DFT results

Task: estimate the r2SCAN, with a core hole result for SiC [Pmc2_1] (element: Si).
Answer: mean Si 2p3/2 binding energy with a core hole 99.23 eV and range of the Si 2p3/2 binding energies over the sites 0.08 eV